Calculated properties

* amorphous HfO2 with 6.7 F per nm², Ta atom (bonded to 5 Cl, and to F of the surface) of intact adsorbed TaCl5, coverage 0.84 per nm²: r²SCAN ΔSCF on r²SCAN+rVV10 geometries (remark: not checked against measurements; one small patch, and a learned potential made the glass; the surface is metastable, as it has a lower form; less sure for a transition metal in a compound) Ta 4f7/2 initial-state shift vs. Ta bound to 5 Cl in TaCl<sub>5</sub>(g) 0.98 eV
* Al<sub>2</sub>O<sub>3</sub> on (0001) Al<sub>0.25</sub>Ga<sub>0.75</sub>N, N atom (bonded to 1 Al at 1.89 Å and 3 Ga at 1.95 to 1.97 Å; 3.9 Å from the defect's centre; 6.1 Å into the Al0.25Ga0.75N from the interface at the N face (000-1) of Al0.25Ga0.75N) at interstitial H (charge -1; 4.8 Å into the Al0.25Ga0.75N from the interface at the N face (000-1) of Al0.25Ga0.75N) in a stack: r²SCAN ΔSCF on HSE06 geometries (remark: atoms' shifts narrowly missed their lab check; one small model of the interface; the glass has partly ordered) change in the same atom's N 1s binding energy on introducing the defect -0.31 eV
* cubic vanadium metal (V) (Im-3m, no. 229), vacancy-trapped chlorine, chlorine uptake from gaseous Cl<sub>2</sub> at a site bordered by 10 V, counting the cost of creating the vacancy: r²SCAN+rVV10 on rescaled r²SCAN geometries (remark: not checked against measurements; run without spin, though r2SCAN would give the crystal moments) solution energy E<sub>sol</sub> excluding zero-point energy 0.79 eV, solution energy E<sub>sol</sub> with r²SCAN ZPE 0.80 eV
* amorphous In-Zn mixed oxide with a molar In-to-Zn ratio of 1:3, O atom (bonded to 2 In and 2 Zn; 3.13 Å from the defect) at an O vacancy (charge +2; the missing O was bonded to 2 In and 2 Zn; nearest metals Zn at 2.3 Å, Zn at 2.4 Å, In at 2.5 Å, In at 2.6 Å and Zn at 2.9 Å): r2SCAN (remark: such values missed their lab check; a learned potential made the glass) C_Q(¹⁷O) 1.85 MHz, asymmetry η<sub>Q</sub> of the quadrupole coupling tensor 0.39
* gas-phase dissociative electron attachment e⁻ + SiCpH3 → SiCpH2⁻ + H: r²SCAN-D4//ωB97X-D3(BJ) (remark: not checked against measurements) thermodynamic energy threshold E<sub>thr</sub> at 0 K 2.21 eV
* hydroxylated (001) face of anatase-phase TiO<sub>2</sub> bearing 4.7 terminal OH groups per square nanometer, surface O atom (bonded to H and Ti, and to Mo of the adsorbate; donating an H bond to O; 0.1 Å above the adsorbate-free surface's top heavy atom) beside intact adsorbed MoOCl4, surface coverage 0.78 nm⁻²: r²SCAN on r²SCAN+rVV10 geometries (remark: the real surface's full reconstruction is left out) Bader charge on O in the ground state -1.27 e, QTAIM charge of O in the presence of the core hole, including the hole's charge -0.83 e
* amorphous Ga-Zn mixed oxide with a molar Ga-to-Zn ratio of 5:1, O atom (bonded to 3 Ga and 1 Zn; 2.26 Å from the defect) at an O vacancy holding one H (charge -1; as H on metal; the missing O was bonded to 3 Ga; nearest metals Ga at 1.6 Å, Ga at 1.7 Å, Ga at 2.1 Å, Ga at 3.2 Å and Ga at 3.6 Å): LAK on r²SCAN geometries (remark: such values missed their lab check; a learned potential made the glass; metals trap two of the electrons) C_Q(¹⁷O) 4.28 MHz
* H diffusion into the Si-terminated MnP-type RhSi(011) surface, axes b < a < c, the most weakly bound atom of an adsorbed layer of 10.1 H atoms/nm² (8 per cell), with the others left on the surface, from its most stable site up to 2.15 Å deep to that 2.15 to 4.3 Å deep, no tunneling: r²SCAN+rVV10 + harmonic transition-state theory on rescaled rev-vdW-DF2 geometries and vibrations (remark: not checked against measurements) log10 k (k in s⁻¹) at 200 °C 6.9, log10 k (k in s⁻¹) at 300 °C 8.0, log10 k (k in s⁻¹) at 400 °C 8.8
* free-standing (0001) film of 4 cation layers cut from hexagonal (P-3m1) La<sub>2</sub>O<sub>3</sub>, indexed on a 3.9 × 3.9 × 6.1 Å cell, 2×2 supercell, 3 O per face each replaced by 2 F, per 53 Å² cell: LDA on r²SCAN+rVV10 geometries (remark: not checked against measurements; the film left that phase as it relaxed, and what it became depends on the search; the phase may yet survive in DFT) surface excess energy per unit area, averaged over the top and bottom surfaces and referenced to the crystal and free HF and H<sub>2</sub>O at 0 K -1.758 J m⁻², energy relative to the bulk hexagonal (P-3m1) phase and free HF and H2O at 0 K -732.8 meV per cation, total-energy change per oxygen atom of the bare film replaced by 2 F, with uptake of HF and release of H<sub>2</sub>O (exothermic if negative) -3.029 eV, magnitude of the vacuum-level offset between the two faces 0.00 eV
* Ga DB (As_3 back-bonds) with added F near the HfO<sub>2</sub>/GaAs(110) interface, 0.9 Å into the GaAs from interface 2, lower (110) face of GaAs against HfO<sub>2</sub>: HSE06 (remark: one site in one model; shallow levels aren't counted; a lower structure may be missing; the passivant also bonds to other atoms) sole stable charge state within the GaAs band gap 0.00 e
* clean Si<sub>0.5</sub>Ge<sub>0.5</sub>(100)-p(2×2) with buckled dimers, surface Ge atom (bonded to Si and 2 Ge, and to Si of the adsorbate; 0.4 Å below the adsorbate-free surface's top heavy atom) beside intact adsorbed Si2Cl6, surface coverage 0.82 nm⁻²: r²SCAN+rVV10 (remark: one random arrangement of the alloy; at best metastable, as a reacted form is lower) length of the Ge–Si bond 2.45 angstrom, length of the shortest germanium–germanium bond 2.45 angstrom, maximum bond distance r<sub>max</sub>(Ge–Ge) 2.46 angstrom, bond length between surface Ge and adsorbate Si 2.42 angstrom
* the reaction Cu(Cp)* + O* → Cu(cyclo[CCHCHCHCH])* + OH* on Cu(111): RPBE//rev-vdW-DF2 activation energy relative to the separately adsorbed reactants 1.48 eV
* SiO<sub>2</sub> (amorphous, OH coverage 4.1 nm⁻²), reaction O-H* + O-Sn(OH)3* → (O)2Sn(OH)2* + H2O (condensation; following O-H* + SnCl4 → O-SnCl3* + HCl and then O-SnCl3* + H2O → O-SnCl2(OH)* + HCl and then O-SnCl2(OH)* + H2O → O-SnCl(OH)2* + HCl and then O-SnCl(OH)2* + H2O → O-Sn(OH)3* + HCl; the grafted Sn is bonded to one O and one OH of the surface), computational cell spanning 1.45 nm^2: RPBE//r²SCAN+rVV10 (remark: not checked against measurements; one patch of a glass that a learned potential made) energy of reaction including desorption of the gaseous product 0.01 eV, ΔE<sub>r</sub> to the adsorbed state, before desorption -0.43 eV, desorption energy E<sub>des</sub> of the gaseous product 0.44 eV
* the reaction PtF6* + Zn* → PtF5* + ZnF* on Pt(111): rev-vdW-DF2 (remark: this method puts whole depositions too far uphill) surface reaction energy ΔE, each adsorbate in its own cell -1.43 eV
* an O vacancy with added F near the interface of amorphous HfO2 on amorphous InGa3Zn2O8, 1.4 Å into the amorphous InGa3Zn2O8 from interface 1: HSE06 (remark: one site in one model; includes a wider rearrangement of the stack; a lower state of another sort isn't counted; a lower structure may be missing; not checked against measurements) E<sub>b</sub>(F) referenced to F interstitial 5.4 Å inside a-InGa<sub>3</sub>Zn<sub>2</sub>O<sub>8</sub>, bound > 0, E<sub>F</sub> = E<sub>V</sub> of a-InGa<sub>3</sub>Zn<sub>2</sub>O<sub>8</sub> 0.71 eV, fluorine binding energy with respect to interstitial F 5.4 Å into amorphous InGa<sub>3</sub>Zn<sub>2</sub>O<sub>8</sub> (positive = bound), Fermi level in the middle of the amorphous InGa<sub>3</sub>Zn<sub>2</sub>O<sub>8</sub> band gap 0.71 eV
* reaction of MoH(O)<sub>2</sub>Cl with H<sub>2</sub> to form MoH<sub>2</sub>(O)<sub>2</sub> and HCl in the gas phase: collision-limit rate theory on PBE0-D3(BJ)//ωB97X-D3(BJ) (remark: the same calculation in ωB97M-V missed its lab check on rates; no saddle was found, and the real rate may be far lower) upper bound on log10(k<sub>∞</sub>/cm³ molecule⁻¹ s⁻¹) at 100 °C -28.0, upper bound on log10(k<sub>∞</sub>/cm³ molecule⁻¹ s⁻¹) at 200 °C -23.9, upper bound on log10(k<sub>∞</sub>/cm³ molecule⁻¹ s⁻¹) at 300 °C -21.2, upper bound on log10(k<sub>∞</sub>/cm³ molecule⁻¹ s⁻¹) at 400 °C -19.3